ordered SrSe0.5S0.5 (P4/mmm)
functional: r²SCAN0
calculated band gap: 4.23 eV